[PBE+D3(BJ)] ordered W₀.₅Mo₀.₅S₁.₅Se₀.₅ (space group Cm), sheet, 2 layers: ⟨d_NN⟩ = 2.422 Å, thickness between the outermost atoms = 9.467 Å, average layer spacing d_avg = 6.170 Å